DFT results

With r2SCAN+rVV10, we obtain for Hf0.5Zr0.5O2 in the polar orthorhombic Pca2_1 structure with Y replacing 6.25% of the cations and O vacancies on 1.56% (compensating) and 1.56% (uncompensated) of the O sites (mechanically free, single SQS configuration Hf15Zr15Y2O62, uniform polarization flip, spacer layers turn polar and polar layers turn into spacers) (remark: not checked against measurements; an electronic state is unsure) a transition-state energy for polarization switching, relative to the initial polar state of 43.5 meV per formula unit, a ΔE between final and initial polarization states, E_final − E_initial, with dopants kept on their original sites of 16.1 meV per formula unit and a ½ΔP on switching, c-axis component of 45.2 μC/cm2. Calculations on CaGa4 [I4/mmm] (structure optimized with r2SCAN) with r2SCAN+SOC + Boltzmann transport with a constant mean free path (remark: the same calculation in r2SCAN missed its lab check; so anisotropic that a polycrystal's value can lie far from the mean) yield an effective carrier density derived from the magnitude of the averaged Hall coefficient at 295 K of 1.14 ×10²² cm⁻³ and a μH(295 K) per nm of mean free path of 2.53 cm2/V·s. With harmonic transition-state theory on r2SCAN+rVV10//rev-vdW-DF2, we obtain for the cyclo[C(CHC)CCHCHCH](a) → cyclo[C(CHC)CCCHCH](a) + H(a) step on a RuAl(100) slab with Al termination (remark: the same calculation in rev-vdW-DF2 missed its lab check on barriers) a log10 of the forward rate coefficient in s⁻¹ at 200 °C of 0.4, a log10 of the forward rate coefficient in s⁻¹ at 300 °C of 2.8, a log10 of the forward rate coefficient in s⁻¹ at 400 °C of 4.5 and a base-10 logarithm of the per-site reverse rate constant in s⁻¹ at 300 °C and unit coverages of 5.0. Calculations on the reactant complex of the gas-phase abstraction Ir(acac)(CO)2 + OH → Ir(CH3C(O)CHC(CH2)O)(CO)2 + H2O (doublet; acac: acetylacetonate) with ωB97X-D3(BJ) yield a ΔS(298 K, 1 bar) relative to separated reactants of -131.5 J/(mol K), a d(Ir–O) of the additional bond between the reactants of 2.10 Å, a Mayer bond order for the additional inter-reactant Ir-O bond of 0.71, a sum of Hirshfeld charges on the atoms of the first reactant of 0.28 e and a net spin population (α − β) on the first reactant moiety of 0.73. Calculations on an O atom (bonded to 1 In and 2 Ga; 3.12 Å from the defect) at an O vacancy holding two H (charge +2; as one H on metal and a hydroxyl; the missing O was bonded to 2 Ga and 1 Zn; nearest metals Ga at 1.8 Å, Ga at 1.9 Å, Zn at 2.5 Å, Zn at 3.9 Å and Ga at 3.9 Å) in amorphous InGaZnO4 with r²SCAN (remark: such values missed their lab check; a learned potential made the glass) yield a ¹⁷O C_Q of 5.48 MHz and a ηQ of 0.41. With r2SCAN+rVV10, we obtain for ZrCp(NMe2)3 adsorbed on Si0.5Ge0.5(100)-(2×1), with one H on each dimer atom (adsorbed without dissociation, 0.82/nm²) (remark: one random arrangement of the alloy) a sum of the net atomic Bader charges over the adsorbate of 0.01 e and a vacuum-level change caused by the adsorbate of -0.25 eV. Calculations on cleavage of the Si–C bond in Si(OH)2F-CH3, a molecular model of low-k organosilicate glass, by aqueous HF (explicit solvation by 3 further H2O, 1 mol dm⁻³ etchant, associative mechanism as an alternative to the lowest route found) with DLPNO-CCSD(T)/CBS//B3LYP-D4 plus ωB97M-V/SMD solvation (remark: this method missed its lab check) yield a ΔG‡(25 °C, largest rise from reactants or any earlier minimum) of 161.0 kJ mol⁻¹. Calculations on InGaZnO4 (R3m) with [Si_Zn] = 7.7×10²⁰ cm⁻³ (6.25% of all Zn sites) (Ga/Zn layer-ordered crystal, periodic neutral dopants on Cs sites, pristine r2SCAN cell, no SOC) with TASK on r2SCAN geometries (remark: the same calculation in HSE06 missed its lab check) yield an optical effective mass along the c axis (undoped host, rigid bands, same electron concentration) of 0.655 mₑ and an optical effective mass perpendicular to the c axis (undoped host, rigid bands, same electron concentration) of 0.456 mₑ. Calculations on LiNbO3 [R3c] (LiNbO3-type structure, in tension along [2-1-10], other stresses relaxed) with r²SCAN yield an elastic strain energy per atom under a tensile strain of 1% of 0.5 meV per atom, an elastic strain energy per atom under a tensile strain of 2.5% of 3.2 meV per atom, an elastic strain energy per atom under a tensile strain of 5% of 12.8 meV per atom, an elastic strain energy per atom under a tensile strain of 6.2% of 19.5 meV per atom, an elastic strain energy per atom under a tensile strain of 7.5% of 27.4 meV per atom and an elastic strain energy per atom under a tensile strain of 8.1% of 31.3 meV per atom. With GGA-PBEsol, we obtain for wurtzite AlN alloyed with Ca and Ge at 8.33% and 8.33% of the cation sites, respectively (0 GPa, Al40Ca4Ge4N48 quasirandom supercell, single configuration, one polar domain) (remark: not checked against measurements) a stiffness coefficient C11 of 326 GPa, a stiffness coefficient C12 of 126 GPa, a stiffness coefficient C13 of 107 GPa, a stiffness coefficient C33 of 306 GPa and a stiffness coefficient C44 of 94 GPa. With r²SCAN, we obtain for the 88-degree asymmetric boundary where the (9 2 -1) face of one C11b MoSi2 grain meets the (-4 3 -19) face of another (remark: not checked against measurements) a grain boundary energy of 2.22 J/m2. With r2SCAN with HSE06 band edges, we obtain for Rh on La's site in hexagonal La2O3 [P-3m1] (remark: such peaks were too low in GaN) an Eem (radiative h⁺ capture, initial charge -2) of 1.98 eV. With r2SCAN+rVV10, we obtain for one Pb atom on free-standing monolayer 1H-MoSe2 with a vacancy of one Mo and all its six Se neighbours (where it lands) a Pb Bader charge of -0.19 e, a Pb magnetic moment (Hirshfeld) of 0.02 μB, a total spin moment of the cell of 2 μB and a minimum Pb–Mo distance of 3.08 Å. Calculations on gaseous SbOCl (name: chlorooxoantimony) with ωB97M-V//ωB97X-D3(BJ) yield a Sb-centred 5p character of the orbital holding the additional electron in the structurally relaxed anion of 70 %, an O-centred 2p character of the orbital holding the additional electron in the structurally relaxed anion of 22 %, a Cl-centred 3p character of the orbital holding the additional electron in the structurally relaxed anion of 4 % and an RMS orbital radius of the additional electron in the relaxed negative ion of 1.9 Å. Calculations on an In atom (bonded to 5 O; 3.73 Å from the defect) at an O vacancy holding two H (charge +2; as one H on metal and a hydroxyl; the missing O was bonded to 3 In; nearest metals In at 1.8 Å, In at 2.3 Å, In at 2.3 Å, In at 3.2 Å and In at 3.6 Å) in amorphous mixed oxide of indium, gallium and zinc in the atomic proportions 10:1:1 with r²SCAN (remark: not checked against measurements; a learned potential made the glass; without the cell's charged background, about 0.2 eV higher per unit of positive charge; with the core hole its sign may differ) yield an initial-state In 1s core-level binding energy shift relative to the In average in the defect-free film of 0.36 eV and an initial-state In 1s core-level binding energy shift relative to the same atom in the defect-free structure of 0.09 eV. Calculations on CCN/CoAl(110) with mixed Al/Co termination with r2SCAN+rVV10//rev-vdW-DF2 (remark: the same calculation in rev-vdW-DF2 missed its lab check; the slab's lower magnetic state isn't used) yield a ΔE_form with CH4, NH3 and H2 gases as the energy reference of 4.30 eV. Calculations on a free-standing (111) film of 2 cation layers cut from polar orthorhombic (Pca21) HfO2 (polar axis c, with 4 H2O taken up on each face per 45 Å² cell) with r2SCAN+rVV10 (remark: not checked against measurements; includes the effect of the field from its faces' net charge) yield an excess normal force per unit width per face along the 7.11 Å cell edge (positive in tension) of -0.57 N/m, a surface excess stress per side of the slab, at right angles to the 7.11 Å cell axis (negative if compressive) of 0.11 N/m and an absolute excess shear stress per surface along the 7.11 Å lattice vector of 0.34 N/m. Calculations on the [MoO2(O2)(OH)]⁻ anion in water (roughly trigonal bipyramidal, singlet, ligand bound by 2 O; ligand, in any protonation state: peroxide) with ωB97M-V/SMD//B3LYP-D4 with no outer waters yield an IAO charge on Mo of 1.88 e, a partial charge of the coordinated O2 group in the intrinsic atomic orbital basis of -0.99 e, an average oxo ligand charge (IAO) of -0.73 e, an IAO charge on the hydroxide ligand of -0.44 e and a partial charge on the most positive H atom from intrinsic atomic orbital analysis of 0.412 e. Calculations on W-site Mn in tungsten monocarbide [P-6m2] with RPBE on r2SCAN geometries (remark: not checked against measurements) yield a solution energy of Mn relative to bulk Mn and bulk W of 1.10 eV. With harmonic transition-state theory on optB88-vdW//rev-vdW-DF2, we obtain for the transfer of N(CH3)2 from adsorbed Mo(N(CH3)2)(NH3) to the Mo/N-terminated β-Mo2N(001) surface to leave adsorbed Mo(NH3) (remark: the same calculation in rev-vdW-DF2 missed its lab check on barriers) a log10 of the forward rate coefficient in s⁻¹ at 200 °C of 5.2, a log10 of the forward rate coefficient in s⁻¹ at 300 °C of 6.8, a log10 of the forward rate coefficient in s⁻¹ at 400 °C of 7.9 and a base-10 logarithm of the per-site reverse rate constant in s⁻¹ at 300 °C and unit coverages of 10.1. With r²SCAN, we obtain for S substituting for Al at the coincidence interface of Al-terminated θ-CuAl2(001) with Ti(0001) (solute replaces Al, solute–interface distance 0.6 Å, concentration 1 atom per 1.08 nm², surface meshes matched 3:15, azimuthal rotation 15°, epitaxial strains in Ti of 0.1% and -3.6%) (remark: not checked against measurements; an idealized interface, with no sites tried inside the Ti; the partner has distorted; a lower, rearranged form isn't counted; the host has moments that may be an artifact; the interface was relaxed in a higher electronic state; the solute relaxes over 1 Å off that site) a segregation energy relative to a substitutional site in bulk CuAl2 (negative = favorable segregation) of -1.24 eV. With optB88-vdW//rev-vdW-DF2, we obtain for the reaction CHOH* → HCO* + H* on Ni/Si-terminated NiSi(010) (axes b < a < c) (remark: the same calculation in rev-vdW-DF2 missed its lab check) a barrier height from the adsorbed reactant to the transition state of 0.62 eV. With r2SCAN+rVV10, we obtain for an R-type WSe2 homobilayer switching from AbA BcB to AbA CaC stacking by interlayer sliding (biaxial strain of -1%, stacking sequence read from the bottom up, capital letters denote anions) (remark: this method missed its lab check) a width of a shear stacking boundary according to the Frenkel-Kontorova model of 4.64 nm. With PBE0-D3(BJ)/SMD//B3LYP-D4, we obtain for the aqueous cleavage of the Si-H bond of Si(SiH3)(CH3)(OH)-H (a cluster model of silicon with carbon) by F⁻ (microsolvated by 3 extra waters, 1 mol/L etchant, associative route) (remark: this method missed its lab check; the change with temperature is unreliable) a log10 k (Eyring, per bond, k in s⁻¹, 80 °C, 1 M etchant) of -0.7. With RPBE ΔSCF on r2SCAN+rVV10 geometries, we obtain for an N atom (bonded to H, C and N; donating an H bond to O) of intact adsorbed 1,2,4-triazole on Mo(110)-(2×1) with 0.5 ML of O in threefold hollow sites (coverage = 0.89/nm2) (remark: not checked against measurements) a core-level N 1s binding-energy shift (relative to N bonded to H, C and N in gaseous triazole, after adding the adsorbate-free surface's work function) of -1.56 eV. With PBE0-D3(BJ)/SMD//B3LYP-D4, we obtain for the scission by HF(aq) with H3PO4(aq) of the Si–N bond in the SiF3-NHSiH3 cluster model of SiN_x (3 more waters included explicitly, 1 mol dm⁻³ etchant with its components already associated, proceeds associatively) (remark: this method missed its lab check; rough, as its top isn't a saddle; ωB97M-V's Si-N barriers are far below those from measured etch rates) a ΔG‡ at 25 °C (maximum rise in G from the reactants or any prior on- or off-path minimum) of 52.1 kJ mol⁻¹ and a lg(k/s⁻¹) per bond from Eyring theory at 25 °C and c(preassociated etchant) = 1 mol/L of 3.7. Calculations on CH2C(CH)OH/Ru(10-15) with rev-vdW-DF2 yield a d_min(C–Ru), adsorbate C to surface Ru of 2.06 Å, a d_min(O–Ru), adsorbate O to surface Ru of 2.39 Å, a longest C–H bond in the adsorbed species of 1.14 Å, a maximum C-C bond length within the adsorbate of 1.44 Å, an adsorbate C–O bond length of 1.40 Å and an adsorbate O–H bond length of 1.01 Å. With PBEsol on HSE06 geometries, we obtain for the model's only O atom bonded to two La and one Si in the amorphous HfO2 in a stack of Si(001)/SiO2/HfO2 structure with lanthanum incorporated in the gate dielectric (remark: atoms' shifts narrowly missed their lab check; one small model of the interface; includes this model's interface dipole) an initial-state O 1s binding-energy shift (relative to the mean line inside the amorphous SiO2 on the channel's upper face) of -0.85 eV. With r2SCAN + T-matrix and Boltzmann transport, we obtain for Sn on Ga's site in β-Ga2O3 [C2/m] (octahedral Ga site, charge +1, no free-carrier scattering, 1e20 defects/cm³, averaged over directions) (remark: this method missed its lab check on dopants that give free carriers) a lattice thermal conductivity at 300 K with defect scattering from the mass difference only of 17.9 W/mK. Calculations on P at the grain boundary of a Σ3 (112)[1-10] symmetric tilt bicrystal of fcc Rh (solute in interstitial positions, 1.41 per nm² of boundary area) with r²SCAN yield a shortest P–Rh interatomic distance of 2.19 Å, a phosphorus solute charge by Bader partitioning of 0.24 e and a Δδn (normal expansion, relative to clean GB) of 0.15 Å. Calculations on gaseous SbFBr2 (name: dibromofluoroantimony) with r2SCAN-D4//ωB97X-D3(BJ) (remark: not checked against measurements) yield a vertical ionization potential of 10.14 eV, an adiabatic ionization energy of 9.95 eV, a vertical electron affinity of 0.58 eV, an adiabatic electron affinity of 1.95 eV and an anion vertical detachment energy of 3.42 eV. With rev-vdW-DF2, we obtain for Hf(NH)I* → Hf(NH)* + I* on Hf/N-terminated HfN(100) (remark: this method missed its lab check; the program warned about an electronic state; close to its periodic image, so may depend on the cell's size) a barrier height from the adsorbed reactant to the transition state of 0.76 eV.